Computed values

ZnPt₂Ca₂ in Immm was studied in PBEsol, where its elastic Debye temperature θ_D equals 254.0 K.
Within r2SCAN, LuS2 in C2/m is found to have an elastic Debye temperature θ_D of 296.6 K.
Within vdW-DF2, ZnMg₃STeSe₂ in Amm2 (on the lattice of Cd3ZnSTeSe2) is found to have an elastic Debye temperature θ_D of 217.5 K.
Within PBEsol, NbCa₃N₃ in Cmcm is found to have an elastic Debye temperature θ_D of 465.9 K.
Sr₄SSe₃ in Cmmm (on the lattice of Ba4SSe3) was studied in r2SCAN, where its elastic Debye temperature θ_D equals 232.1 K.
Within HSE06, Zr₂TiC₂ in Immm (on the lattice of HfZr2C2) is found to have an elastic Debye temperature θ_D of 546.2 K.
Within PBEsol, CdCr2TiO6 in R3 is found to have an elastic Debye temperature θ_D of 564.2 K.
Al₂Ga₃V₃ in Pmmm was studied in r2SCAN, where its elastic Debye temperature θ_D equals 472.4 K.
Ba2BiBr in R-3m was studied in r2SCAN, where its elastic Debye temperature θ_D equals 142.8 K.
Li4MnVAs3O12 in P1 was studied in SOGGA, where its elastic Debye temperature θ_D equals 436.2 K.
Within PBEsol, AlAuAg₂ in P4/mmm is found to have an elastic Debye temperature θ_D of 222.5 K.
Within PBEsol, La4CoAg2 in C2/m is found to have an elastic Debye temperature θ_D of 147.8 K.
silver selenide in Cmcm was studied in r2SCAN, where its elastic Debye temperature θ_D equals 130.1 K. As measured, Ag2Se (P212121) has a Debye temperature of 141 K (298 K).
Within HSE06, Mo₅Cr₂ in C2/m is found to have an elastic Debye temperature θ_D of 510.5 K.
Within r2SCAN, Hg₄Pd₄La₃ in Immm is found to have an elastic Debye temperature θ_D of 150.4 K.
Within PBEsol, RhAuS₂ in P6₃/mmc is found to have an elastic Debye temperature θ_D of 255.8 K.
KHI₂ in R-3m was studied in AM05, where its elastic Debye temperature θ_D equals 66.42 K.
Hf₅C₄As in Immm was studied in PBEsol, where its elastic Debye temperature θ_D equals 486.1 K.
IrZr in P4/mmm was studied in r2SCAN, where its elastic Debye temperature θ_D equals 260.3 K.
MgAg2MnO4 in P2/m was studied in PBEsol, where its elastic Debye temperature θ_D equals 408.5 K.
Within PET-OMAD-S (machine-learned potential), Al₃In₅PSb₇ in Pmm2 is found to have an elastic Debye temperature θ_D of 218.3 K.
RuMoSi in Pnma was studied in PBEsol, where its elastic Debye temperature θ_D equals 424.4 K.
NiCoBa₂N₂ in Pmmm was studied in PET-OMat-S (machine-learned potential), where its elastic Debye temperature θ_D equals 304.8 K.
Within PBEsol, Mg₃BeS₄ in I-42m is found to have an elastic Debye temperature θ_D of 412.9 K.